Calculated properties

crystal & space group & system & functional & remark & result \\
\hline
Si28B24N54C8H10 model of amorphous SiBCN with 8 at.% hydrogen & - & reaction Si-N + H2O → Si-OH + H-N of one molecule with one Si-N bond, for one 1.74 Å bond chosen as representative, with 4 N around the Si under attack and 1 B plus 2 Si around the leaving N, at 116° and 121° to the bond & r2SCAN on r2SCAN+rVV10 geometries & not checked against measurements; the glass is a bond-switching model; other bonds change too; this glass's gap and easiest reactions may be those of defects & energy of the molecule beside the bond before it reacts (relative to the free gas and the empty glass) 0.36 eV \\
ZnInGaO4 (indium gallium zinc oxide) & No. 160 & nitrogen-on-oxygen substitution (N(O)), ordered model, O site with 3 Ga and 1 Zn neighbors, q = -1, without phonon-carrier scattering, isotropic average & r2SCAN + T-matrix and Boltzmann transport & this method missed its lab check on dopants that give free carriers; the defect's scattering is probably a little low; the real, disordered material conducts heat much less well & lattice thermal conductivity at 300 K (1e17 defects/cm³) 24.8 W/(m K); lattice thermal conductivity at 300 K (1e18 defects/cm³) 24.8 W/(m K); lattice thermal conductivity at 300 K (1e19 defects/cm³) 24.7 W/(m K); lattice thermal conductivity at 300 K (1e20 defects/cm³) 23.9 W/(m K); lattice thermal conductivity at 300 K (1e21 defects/cm³) 19.7 W/(m K) \\
Ru (0001), bare & - & reaction Hf(NMe2)4 → C8H23HfN4* + H* (by C-H scission; Hf(NMe2)4 = tetrakis(dimethylamido)hafnium) at a full inhibitor layer of methanethiol (bound by MeSH → CH3S* + ½ H2; 6.3 per nm²), lateral cell area 1.57 nm², under 10 Pa of gas & transition-state theory on optB88-vdW//r2SCAN+rVV10 & not checked against measurements; with estimated vibrations & Arrhenius activation energy of the reaction from the adsorbed state (250 °C) 1.90 eV; log10 of the rate constant of the reaction from the adsorbed state in s⁻¹ (250 °C) -9.7; log10 of the reverse rate constant in s⁻¹ (250 °C) 6.2; log10 of the reaction probability per collision (250 °C) -21.7 \\
SiC & F-43m & Ti on Si's site at the intrinsic stacking fault on (111), charge 0 & HSE06 on r2SCAN geometries (VASP) & not checked against measurements & segregation energy (on the site nearest the fault plane, negative if bound) -0.097 eV; segregation energy (on the lowest site near the fault, negative if bound) -0.093 eV \\
bare AlN(10-10) & - & C atom (in C2H6N; bonded to 3 H and N; C-N 1.44 Å) of the adsorbed product of the step Hf(NMe2)4 → Hf(NMe2)3* + NMe2*, coverage 1.08 per nm² & r2SCAN ΔSCF on r2SCAN+rVV10 geometries & not checked against measurements; the product may have lower forms & core-level C 1s binding-energy shift (relative to C bonded to 3 H and N in gaseous Hf(NMe2)4) -0.53 eV; initial-state part of the C 1s shift (relative to C bonded to 3 H and N in gaseous Hf(NMe2)4) 0.92 eV; final-state (screening) part of the C 1s shift (relative to C bonded to 3 H and N in gaseous Hf(NMe2)4) -1.45 eV \\
alpha-quartz SiO2 & P3221 & Zn on Si's site, net spin 1 μB at charge -1 and 0 μB at charge -2 & DFT (r2SCAN) & - & mass-weighted displacement ΔQ between the charge states (-1/-2) 2.43 amu^½ Å; largest displacement of an atom between the charge states (-1/-2) 0.23 Å \\
amorphous InGaZnO_x (In/Ga/Zn molar ratio 2/3/1) & - & O atom (bonded to 4 In at 2.13 to 2.28 Å), melt-quench model no. 2, without defects & r2SCAN with semicore states & such values missed their lab check; a learned potential made the glass & quadrupole coupling C_Q of ¹⁷O 4.12 MHz \\
clean (010) face of orthorhombic NiSi (Pnma, shortest axis b) & - & surface Ni atom (bonded to 4 Si, and to 2 C of the adsorbate; 0.2 Å above the adsorbate-free surface's top heavy atom) beside intact adsorbed CoCp(CO)2, adsorbate coverage of 0.89 per nm² & r2SCAN ΔSCF on r2SCAN+rVV10 geometries & its lab check passed, but had no case like this; the thin slab distorts; the surface is metastable, as it has a lower form; partly dissociated, with a bond stretched by over 18%; its calibration, in a metal, may not carry over; a bond of the surface opens & core-level Ni 2p3/2 binding energy (from the Fermi level, calibrated to one measured line) 853.10 eV \\
the reaction Ta(CH3)2(NH2)Cl2* → Ta(CH3)(NH2)Cl2* + CH3* on N-terminated ε-TaN(10-11) & - & - & optB88-vdW//rev-vdW-DF2 & the same calculation in rev-vdW-DF2 missed its lab check & activation barrier from the adsorbed reactant 0.35 eV \\
gaseous CF3CF2CF2CF2CF2CF2 & - & - & ωB97M-V//ωB97X-D3(BJ) & not checked against measurements & adiabatic ionization energy 8.82 eV \\
2H-molybdenum diselenide & - & interstitial nickel atom (Ni(i)) & r2SCAN+rVV10 with HSE06 band edges & a lower state may be missing & zero phonon line (electron capture at charge +1) 1.18 eV; relaxation energy (electron capture at charge +1) 0.03 eV; emission width at 300 K (electron capture at charge +1) 0.10 eV \\
Hf0.5Zr0.5O2 with tungsten on 12.5% of its cation sites and charge-compensating vacancies on 6.25% of its cation sites, in the polar orthorhombic Pca2_1 phase & - & zero stress, single Zr14Hf12W4O64 SQS, homogeneous polarization switching via Pbcm, O ions crossing the cation planes & HSE06 on r2SCAN+rVV10 geometries & the polar phase is strongly distorted; the band's highest image may be no saddle & calculated band gap (at the transition state) 3.28 eV \\
solution equilibrium C4H6O6 ⇄ C4H5O6⁻ + H⁺ (solvent: water) & - & ligand, in any protonation state: L-tartrate & PBE0-D3(BJ)/SMD//B3LYP-D4 with no outer waters and a literature proton hydration energy & the same calculation in ωB97M-V/SMD missed its lab check; the method's mean absolute error on like measurements is 3.8 log units & pKa at 25 °C 4.3 \\
diffusion of the Co self-interstitial along the Σ3 (112)[1-10] symmetric tilt grain boundary in fluorite CoSi2 & - & - & DFT (r2SCAN) & not checked against measurements; not relaxed in its magnetic state & migration barrier (along [1-10]) 1.83 eV \\
HfF4(100) with a single HfF4 unit added & - & reaction Hf(C2H5)* + 3 F* → HfF3(C2H5)(g) at the added Hf atom (originally bonded to 6 F), in-plane supercell area: 1.52 nm2 & RPBE//r2SCAN+rVV10 & not checked against measurements & desorption energy of the etch product -0.27 eV \\
hydroxylated wurtzite ZnO(0001), with 5.6 bridging OH per nm² & - & reaction O-H* + SnMe(NMe2)3 → O-SnMe(NMe2)2* + HNMe2 (first ligand exchange), 1.08 nm² cell & rev-vdW-DF2//r2SCAN+rVV10 & not checked against measurements; the polar slab has an unscreened field & adsorption energy before reaction (negative if bound) -1.62 eV; reaction energy (from the separated reactants to the separated products) -1.41 eV; reaction energy (from the separated reactants to the adsorbed products, before desorption) -1.82 eV; desorption energy of the gaseous product 0.41 eV \\
C vacancy with 3 N in place of 3 Si beside it near the interface of SiO2 on the polar faces of 4H-SiC & - & 3.8 Å deep in 4H-SiC, interface 1, Si-face (0001) 4H-SiC/SiO2 & hybrid DFT (HSE06) & one site in one model & net spin moment (charge state -1) 0.00 μB \\
gas-phase ion-pair formation e⁻ + SiH(NMe2)2 → SiH(NMe2)⁺ + NMe2⁻ + e⁻ & - & - & PBE0-D3(BJ)//ωB97X-D3(BJ) & not checked against measurements & thermochemical threshold energy at 0 K 9.77 eV \\
W (110), bare & - & reaction Mo(PhEt)2 → C16H19Mo* + H* (by C-H scission; Mo(PhEt)2 = bis(ethylbenzene)molybdenum) at a full inhibitor layer of acetic acid (bound by AcOH → C2H3O2* + ½ H2; 7.4 per nm²), less one molecule per cell,, lateral cell area 1.48 nm², under 10 Pa of gas & transition-state theory on r2SCAN+rVV10 & not checked against measurements; an unconfirmed saddle; assumes that the H is carried off; with estimated vibrations & log10 of the net rate per site in s⁻¹, ignoring competing reactions (150 °C) -15.5; log10 of the net rate per site in s⁻¹, ignoring competing reactions (250 °C) -13.1; log10 of the net rate per site in s⁻¹, ignoring competing reactions (350 °C) -11.5 \\
single Fe atom on free-standing monolayer 1H-MoTe2 with a single Mo vacancy & - & adsorption site, 62-atom periodic sheet & HSE06+rVV10 on r2SCAN+rVV10 geometries & - & highest filled level relative to the vacuum (on the atom's side) -5.09 eV; lowest empty level relative to the vacuum (on the atom's side) -4.25 eV \\
ferroelectric orthorhombic zirconium dioxide & - & aluminum-on-zirconium substitution (Al(Zr)) & r2SCAN with HSE06 band edges & such peaks were too low in GaN; this method missed its lab check on levels & emission peak if radiative (electron capture at charge 0) 3.12 eV \\
product complex of the gas-phase silylation Al(CH3CH(CH3)O)(CH3)2 + Si2H6 → Al(CH3CH(CH3)O)(SiH3)(CH3) + SiH3CH3 & - & S = 0 & ωB97M-V//ωB97X-D3(BJ) & not checked against measurements & enthalpy at 298 K relative to the separated reactants -25.0 kJ/mol \\
the reaction cyclo[CH(SiI)CHCHCHCH]* → cyclo[CH(Si)CHCHCHCH]* + I* on Si-terminated Mo3Si(110) & - & - & rev-vdW-DF2 & this method missed its lab check & activation barrier from the adsorbed reactant 0.33 eV \\
gaseous SiH3Et & - & name: ethylsilane & ωB97X-D3(BJ) & - & zero-point energy 2.467 eV \\
F⁻-mediated splitting of Sn(OH)3-OSn(OH)3 (SnO2 model cluster) at its Sn–O bond under aqueous conditions & - & 6 additional explicit H₂O, etchant at 1 mol L⁻¹, path starting with binding of the new group at the metal center & PBE0-D3(BJ)/SMD//B3LYP-D4 & this method missed its lab check; includes the metal's uptake of water; the metal may hold too few waters; forms with a further bridge, which can be much lower, were left out & Gibbs energy of the reactant complex relative to the separated reactants (25 °C) -98.0 kJ/mol; Gibbs energy of the first transition state relative to the separated reactants (Sn-F forms and H transfer, 25 °C) -59.8 kJ/mol; Gibbs energy of the first intermediate relative to the separated reactants (with the bond whole and a new group other than water on the metal, 25 °C) -120.0 kJ/mol; Gibbs energy of the second transition state relative to the separated reactants (H transfer, 25 °C) -59.9 kJ/mol; Gibbs energy of the second intermediate relative to the separated reactants (with the bond whole and a new group other than water on the metal, 25 °C) -64.1 kJ/mol; Gibbs energy of the product complex relative to the separated reactants (25 °C) -83.1 kJ/mol \\
amorphous In-Ga-Zn oxide (In:Ga:Zn = 5:1:3) & - & O atom (bonded to 1 In and 3 Zn; 2.88 Å from the defect) at an O vacancy (charge 0; the missing O was bonded to 2 In and 2 Zn; nearest metals In at 1.4 Å, Zn at 1.8 Å, Zn at 2.6 Å, In at 2.6 Å and Zn at 3.1 Å) & LAK on r2SCAN geometries & such values missed their lab check; a learned potential made the glass & quadrupole coupling C_Q of ¹⁷O -1.52 MHz \\
slab model of the orthorhombic Pca21 HfO2 (100) surface (free-standing, 6 cation layers) & - & bare slab, polar direction along c & r2SCAN+rVV10 & not checked against measurements & spacing between cation layers 1 and 2 (counted from the surface, mean of both faces) 2.649 Å; spacing between cation layers 2 and 3 (counted from the surface, mean of both faces) 2.636 Å; spacing between cation layers 3 and 4 (counted from the surface, mean of both faces) 2.628 Å \\
the gas-phase dissociative ionization e⁻ + GaCl2(NSi2H6) → GaCl(NSi2H6)⁺ + Cl + 2 e⁻ & - & - & PBE0-D3(BJ)//ωB97X-D3(BJ) & not checked against measurements & thermochemical threshold energy at 0 K 11.53 eV \\
amorphous In-Ga-Zn oxide (In:Ga:Zn = 1:2:1) & - & Ga atom (bonded to 4 O; 3.63 Å from the defect) at interstitial H (charge -1; as H on metal; nearest metals Zn at 1.5 Å, Ga at 2.1 Å, In at 3.3 Å, Zn at 3.4 Å and Ga at 3.5 Å) & LAK on r2SCAN geometries & such values missed their lab check; a learned potential made the glass; usually not the lowest form at this charge; includes a lasting rearrangement of the glass & quadrupole coupling C_Q of ⁷¹Ga 16.0 MHz \\
the second transition state in the aqueous cleavage of the Si-N bond of Si(NH2)2F-NHSiH3 (a cluster model of silicon nitride) by HF & - & 4 further explicit waters, etchant at 1 mol/L, associative path; at this point: Si-O forms & B3LYP-D4/C-PCM & - & Si-N distance (bond to the leaving group) 1.758 Å; magnitude of the imaginary frequency 100 cm-1; Si-O distance (forming bond) 2.369 Å; angle between the forming bond and the bond to the leaving group 169 degrees \\
polar Pca2₁ HfO2 containing Tm on 12.5% of cation sites together with compensating O-site vacancies on 3.12% of O sites & - & stress-free, one Hf28Tm4O62 SQS, monodomain, 1 = long axis, 3 = polarization direction with fluorite as the nonpolar reference & DFT (LDA) & not checked against measurements & piezoelectric constant e33 -0.76 C/m²; piezoelectric constant e31 0.35 C/m²; piezoelectric constant e32 -0.96 C/m²; piezoelectric constant e15 0.34 C/m²; piezoelectric constant e24 0.80 C/m² \\
breakdown of Ti(HCl)NCl2 already adsorbed on N/Ti-terminated TiN(100) into TiNCl2* and HCl* & - & - & rev-vdW-DF2 & freeing the products takes more than this barrier; a reactant or product has no intact minimum & Ti-Cl distance in the transition state (breaking bond) 3.75 Å; magnitude of the transition state's imaginary frequency (rigid slab) 42 cm-1; net Bader charge on the adsorbate in the transition state -0.84 e; zero-point correction to the forward barrier 0.00 eV \\